Formula & Space group & System & Functional & Remark & Result \\
\hline
a-Si$_3$N$_4$ surface bearing 4.3 NH$_2$ groups and 4.3 NH groups per nm² & - & reaction N-H* + Ti(NMe2)4 → N-Ti(NMe2)3* + HNMe2 (Ti(NMe2)4 = tetrakis(dimethylamido)titanium), 1.16 nm² cell & r2SCAN+rVV10 & its edge-sharing tetrahedra may be unusually reactive; one patch of a glass that a learned potential made; the slab has a lower form & interatomic distance across the newly formed Ti–N bond in the relaxed product 1.93 Å \\
c-CCHCHCHCH/Ru(0001) & - & - & r2SCAN+rVV10//rev-vdW-DF2 & the same calculation in rev-vdW-DF2 missed its lab check & formation energy ΔE$_f$ with respect to gaseous CH$_4$ and H$_2$ 5.04 eV \\
GaAs (F-43m) with Se on 6.25% of the As sites (1.4×10²¹ cm⁻³) & - & periodic array of neutral dopants, at the undoped r2SCAN lattice, no spin-orbit coupling & LAK on r2SCAN geometries & the same calculation in HSE06 missed its lab check & Moss–Burstein shift from rigid-band filling of the pure host to the same electron concentration 0.758 eV; Drude effective mass of the dopant-free host with as many conduction electrons, modelled with rigid bands 0.249 m₀; rigid-band unscreened plasma energy of the pristine host at equal electron density 2.76 eV \\
AlSb & F$\bar{4}$3m & 30° Shockley partials, Burgers vector 1/6⟨112⟩, line along ⟨110⟩, glide plane (111), core structure: glide set, with its core atoms paired along the line, dipole array with cores 21 Å apart & DFT (r2SCAN) & not checked against measurements & shortest Al-Sb bond length at the Al core 2.63 Å; largest Al–Sb bond distance at the Al core 2.77 Å; Al–Al bond distance in the Al core 2.62 Å \\
Rh & Fm$\bar{3}$m & (111) cleavage with Mg replacing Rh atoms at the fracture plane, 4.0 Mg per nm² or 1 per 4 primitive cells of the plane, neutral cell, cut between atomic planes 2.19 Å apart & PBEsol on rescaled r2SCAN geometries & the same calculation in r2SCAN missed its lab check; may be of another magnetic state & relaxed ΔW$_{sep}$ per Mg atom (bulk-to-surface E$_{seg}$, negative if embrittling) -0.54 eV; change in relaxed work of separation ΔW$_{sep}$/W$_{sep}$,0 relative to the pure crystal -7.2 % \\
hydroxylated MgO(111) substrate with 13.1 × 10¹⁴ bridging OH groups/cm² & - & Mg atom (in HMgO; bonded to O, and to 3 O of the surface) of the adsorbed product of the step O-Mg(C5H5)* + H2O → O-Mg(OH)* + CpH (earlier: MgCp2 binds at O-H and loses Cp as CpH), coverage 1.09 per nm² & HSE06 ΔSCF on r2SCAN+rVV10 geometries & not checked against measurements; the product may have lower forms & core-level Mg 2p3/2 binding-energy shift (relative to Mg bonded to 10 C in gaseous MgCp2) -4.19 eV \\
amorphous In-Ga-Zn-O (In:Ga:Zn = 5:1:6) & - & O atom (bonded to 4 In at 2.13 to 2.56 Å), defect-free, quenched sample 1 & LAK on r2SCAN geometries & such values missed their lab check; a learned potential made the glass & ¹⁷O C_Q 3.86 MHz \\
L12 Pt$_3$Sn & Pm$\bar{3}$m & r2SCAN structure & r2SCAN + Boltzmann transport with a constant mean free path & not checked against measurements; the lattice has imaginary phonons at 295 K in one or more functionals & three-axis-averaged transverse orbital Δρ/ρ(0) at Bℓ = 100 T nm (ℓ the mean free path) 0.85 %; three-axis-averaged transverse orbital Δρ/ρ(0) at Bℓ = 1000 T nm (ℓ the mean free path) 42 %; orbital Δρ/ρ (B ∥ I, three-axis average, Bℓ = 100 T nm) 0.088 %; orbital Δρ/ρ (B ∥ I, three-axis average, Bℓ = 1000 T nm) 1.4 % \\
amorphous InGaZnO4 (cooled at 3 K/ps) & - & Ga atom (neighbours O at 1.80, 1.83, 1.83 and 1.89 Å; nearest metal Zn at 2.90 Å; 4.4 Å from the defect) at an O vacancy holding two H (charge +1; as H2; the missing O was bonded to 1 In, 1 Ga and 1 Zn; nearest metals In at 2.1 Å, Zn at 2.4 Å, Zn at 2.9 Å, Ga at 3.0 Å and Ga at 3.2 Å) & DFT (r2SCAN) & not checked against measurements; a learned potential made the glass; it may ionize in a larger cell; this method's Ga and In couplings were 30 to 70% too small in two measured radicals; the isotropic part lacks core polarization; this form is never the stable one in HSE06 & ⁶⁹Ga Fermi-contact hyperfine constant 124 MHz; principal ⁶⁹Ga hyperfine coupling constant of smallest magnitude 120 MHz; ⁶⁹Ga hyperfine coupling A$_{yy}$ (intermediate-magnitude principal value) 120 MHz; ⁶⁹Ga hyperfine coupling A$_{zz}$ (largest-magnitude principal value) 133 MHz \\
clean Si(001)-2×1 & - & band of the antisymmetric Si-H stretch of SiH3 bonded to Si (2 modes per cell) at the reacting site after the step SiH4(g) → SiH3* + H* (at the two atoms of one dimer (bare Si and bare Si)), 2.4 nm² cell & rev-vdW-DF2 & not checked against measurements; the product may have lower forms & IR intensity per cell with the field normal to the surface 17 km/mol \\
TiC & Fm$\bar{3}$m & Si solute, rich limits set by the pure elements or spontaneous vacancies, ignoring other compounds & RPBE on r2SCAN geometries & the same calculation in r2SCAN missed its lab check; this route is in doubt & activation energy for Ti-vacancy-mediated diffusion at equilibrium under Ti-rich conditions, referenced to the most stable site 8.11 eV; C-rich equilibrium activation enthalpy of diffusion via V_Ti, with its most stable site as the zero of energy 7.35 eV \\
β-MgAgSb & - & r2SCAN structure & DFT (r2SCAN) & - & Sharvin conductance per unit area through the (001) plane 0.0943 ×10¹⁵ S/m²; Sharvin conductance per unit area through the (100) plane 0.0993 ×10¹⁵ S/m²; Sharvin conductance per unit area through the (110) plane 0.109 ×10¹⁵ S/m²; Sharvin conductance per unit area through the (101) plane 0.106 ×10¹⁵ S/m²; Sharvin conductance per unit area through the (111) plane 0.111 ×10¹⁵ S/m² \\
Zr$_2$Ni$_2$Sn & P4$_2$/mnm & r2SCAN structure & PBEsol + Boltzmann transport with a constant mean free path & the same calculation in r2SCAN missed its lab check; the mean Hall coefficient's sign depends on the scattering that is assumed & ordinary Hall effect (OHE) coefficient in a weak a-axis magnetic field at 295 K (negative for electrons) -3.71 ×10⁻¹⁰ m³/C; low-field ordinary R$_H$ (295 K, H ∥ c) 9.20 ×10⁻¹⁰ m³/C; orientation-averaged normal Hall coefficient at 295 K (low field, negative for n-type conduction) 0.594 ×10⁻¹⁰ m³/C \\
amorphous indium zinc oxide with an atomic In:Zn ratio of 5:1 & - & In atom (bonded to 6 O at 2.13 to 2.32 Å) (the lower in coupling of 2 such), defect-free, quenched sample 1 & LAK on r2SCAN geometries & such values missed their lab check, which had only other elements; a learned potential made the glass & C_Q(¹¹⁵In) -163 MHz \\
Bi(OtBu)3 adsorbed on α-cristobalite SiO2(101) with 4.9 single silanols per nm² & - & coverage 0.61 per nm², intact & r2SCAN+rVV10 & this method missed its lab check & adsorption energy, negative when adsorption is favourable -1.67 eV \\
Ru2Si & Pnma & off-center O on Ru's site, the 4c Ru site whose nearest neighbor is Si at 2.44 Å & r2SCAN + defect scattering theory & not checked against measurements; another form has nearly the same energy & isotropic average of the dilute-limit defect resistivity per at.% 54.1 μΩ cm per at.%; dρ_0,a/dc (c → 0) 72.3 μΩ cm per at.%; Δρ$_0$,b/c in the dilute limit 32.9 μΩ cm per at.%; c-axis residual resistivity per atomic percent in the dilute limit 57.0 μΩ cm per at.% \\
second intermediate in the aqueous cleavage of the Si-O bond of SiH(OH)2-OSiH3 (a cluster model of hydrogen silsesquioxane) by H3PO4 & - & 3 further explicit waters, etchant at 1 mol/L, associative path; at this point: adduct & ωB97M-V/SMD//B3LYP-D4 & - & WBI(Si–O_leaving) 0.35; IAO partial charge of the central Si 1.63 e; IAO-derived partial atomic charge on the O being displaced -0.85 e \\
amorphous Ga$_2$O$_3$ & - & O atom (bonded to 3 Ga; 2.91 Å from the defect) at interstitial H (charge +1; as a hydroxyl; nearest metals Ga at 2.5 Å, Ga at 2.7 Å, Ga at 2.8 Å, Ga at 2.8 Å and Ga at 2.8 Å) & HSE06 on r2SCAN geometries & such values missed their lab check; a learned potential made the glass & ¹⁷O C_Q 5.17 MHz \\
bare W(110) & - & reaction Ru(EtCp)2 → C14H17Ru* + H* (by C-H scission; Ru(EtCp)2 = bis(ethylcyclopentadienyl)ruthenium) at a full inhibitor layer of bis(dimethylamino)dimethylsilane (bound by SiMe2(NMe2)2 → SiC4H12N* + C2H6N*; 1.3 per nm²), 1.48 nm² cell & rev-vdW-DF2//r2SCAN+rVV10 & not checked against measurements; the inhibitors move aside, over an unknown barrier & adsorbed-product state energy with respect to the isolated reactants -0.03 eV \\
gas-phase reaction e + NiFCl → NiF + Cl⁺ + 2e & - & - & B2GP-PLYP-D3(BJ)//ωB97X-D3(BJ) & not checked against measurements & thermochemical reaction threshold ΔE(0 K) 16.61 eV \\
amorphous In-Zn oxide (In:Zn = 1:3) & - & O atom (bonded to 1 In and 3 Zn at 1.97 to 2.21 Å), defect-free, quenched sample 1 & LAK on r2SCAN geometries & such values missed their lab check; a learned potential made the glass & ¹⁷O C_Q 2.87 MHz \\
Rh(111) (fcc)/NiAl(110) (CsCl-type) contact & - & listed from the bottom up, matched at 13:7 surface cells, strained by up to 0.8%, close-packed rows parallel & RPBE & the same calculation in r2SCAN missed its lab check; an idealized interface & interfacial work of adhesion, NiAl overlayer on Rh 3.41 J m⁻² \\
aqueous cleavage of the Si-O bond of Si(OH)3-OB(OH)3⁻ (a cluster model of borosilicate glass) by acid hydrolysis with H3O⁺ & - & 3 further explicit waters, etchant at 1 mol/L, associative path & ωB97M-V/SMD//B3LYP-D4 & this method missed its lab check & Gibbs free energy of the reactant complex relative to the separated reactants at 25 °C -19.3 kJ mol⁻¹; ΔG‡(TS1) vs. separated reactants (Si–O formation, 25 °C) 37.5 kJ mol⁻¹; ΔG(separated reactants → intermediate adduct) at 25 °C 33.2 kJ mol⁻¹; ΔG$_{TS2}$ (Si-O breaking + 2 H transfers, T = 25 °C, relative to the free reactants) 45.3 kJ mol⁻¹; ΔG of the product complex vs. separated reactants (25 °C) -6.5 kJ mol⁻¹ \\
CoSi2 & Fm-3m & 0.2 at.% excess Si & r2SCAN + transition-state theory with r2SCAN vibrations & this method missed its lab check on diffusion in compounds; the vibrations may not be converged with the k-points; a lower path may exist & lg D of Co at 100 °C, mass-transport diffusivity rather than tracer diffusivity, D in cm² s⁻¹ -40.7; lg D of Co at 300 °C, mass-transport diffusivity rather than tracer diffusivity, D in cm² s⁻¹ -27.7; lg D of Co at 400 °C, mass-transport diffusivity rather than tracer diffusivity, D in cm² s⁻¹ -24.1; pre-exponential term D$_0$ of Co diffusion (net transport, not tracer) 0.0003 cm²/s \\
wurtzite GaN co-doped with Zn (25% of cation sites) and Zr (25% of cation sites) & - & stress-free, one quasi-random Ga24Zn12Zr12N48 cell, uniform polarization reversal through the layered hexagonal structure & DFT (PBEsol) & the same calculation in r2SCAN+rVV10 missed its lab check; real films switch at far lower fields & ideal coercive field from the steepest point of the switching energy profile, forward 16.3 MV/cm; E$_c$ (intrinsic, max. path slope, backward) 16.9 MV/cm \\
AlN & P6$_3$mc & threading screw dislocation (TSD), Burgers vector [0001], line along [0001], core structure: double 6 ring, with bonds between like atoms, dipole array with cores 19 Å apart & HSE06 on r2SCAN geometries & this method missed its lab check & HOMO position above bulk E$_v$, bulk bandgap 5.59 eV 2.91 eV; energy of the lowest empty state with respect to the top of the bulk valence band, at a bulk energy gap of 5.59 eV 5.28 eV \\
amorphous indium zinc oxide with an atomic In:Zn ratio of 1:2 & - & In atom (neighbours O at 2.13, 2.14, 2.14, 2.21, 2.21 and 2.51 Å; nearest metal Zn at 3.14 Å; 4.32 Å from the defect) at interstitial H (charge 0; as H on metal; nearest metals Zn at 1.7 Å, Zn at 1.8 Å, Zn at 2.9 Å, In at 3.1 Å and Zn at 3.2 Å) & LAK on r2SCAN geometries & a learned potential made the glass; the isotropic part lacks core polarization; this form is never the stable one in HSE06 & isotropic ¹¹⁵In HFCC -42.8 MHz; ¹¹⁵In HFCC (smallest-magnitude principal component) -42.5 MHz; A$_{mid}$(¹¹⁵In) (hyperfine principal value of intermediate magnitude) -42.7 MHz; largest-magnitude eigenvalue of the In-115 hyperfine matrix -43.2 MHz \\
CaHfO$_3$ (perovskite) & - & (110) film at -2% biaxial strain, space group Pnma, pseudocubic axes a ≤ b & r2SCAN+rVV10 & not checked against measurements & unit-cell dimension a 3.986 Å; lattice constant b 3.986 Å; lattice constant c 3.897 Å; V/Z 61.85 Å^3; mean bridging-anion bond angle between neighbouring octahedra 145.4 degrees; max. cell-angle deviation from 90° 2.5 degrees \\
the gas-phase dissociative ionization e⁻ + GeMe3(SiMe3) → GeMe2(SiMe3) + CH3⁺ + 2 e⁻ & - & - & B2GP-PLYP-D3(BJ)//ωB97X-D3(BJ) & not checked against measurements & thermochemical reaction threshold ΔE(0 K) 13.00 eV \\
a-Ta$_2$O$_5$ (4.7 OH/nm²) & - & reaction O-H* + HfCp(NMe2)3 → O-Hf(C5H5)(NMe2)2* + HNMe2 (first ligand exchange), 1.27 nm² cell & HSE06-D3(BJ)//r2SCAN+rVV10 & one patch of a glass that a learned potential made & computed initial band gap E$_g$ of the thin slab with its surface states 4.80 eV; vacuum-aligned highest occupied eigenvalue of the initial slab -7.42 eV; position of the initial slab's lowest empty electronic state relative to E$_{vac}$ -2.61 eV; computed E$_{LUMO}$ − E$_{HOMO}$ of the thin slab after the step (surface states counted, any volatile product removed) 3.31 eV; highest occupied level of the slab relative to the vacuum level after the reaction and removal of any gaseous product -5.48 eV; slab LUMO energy relative to vacuum after the reaction step (any gaseous product removed) -2.17 eV \\
the reaction HCHO* → HCO* + H* on Ir(211) & - & - & RPBE//rev-vdW-DF2 & - & activation energy (E$_a$) relative to the adsorbed reactant state 0.20 eV; energy of the activated complex relative to the reactant in the gas phase -1.00 eV \\
Mo(110)/w-Al$_{0.67}$Sc$_{0.33}$N(0001)/Mo(110) capacitor in short circuit & - & 8 cation planes thick, ordered alloy with zigzag chains of the rarer cation, bcc Mo strained to fit the film, abrupt single-domain model, with 2/3 N added for each outermost cation at its top interface, polarized away from the top interface, planes counted from the interface that the polarization points away from & r2SCAN+rVV10 & not checked against measurements; an electrode reconstructed & average cation Bader charge in cation layer 1 2.21 e; average cation Bader charge in cation layer 2 2.23 e; average cation Bader charge in cation layer 3 2.22 e; average cation Bader charge in cation layer 4 2.22 e; average cation Bader charge in cation layer 5 2.23 e; average cation Bader charge in cation layer 6 2.23 e \\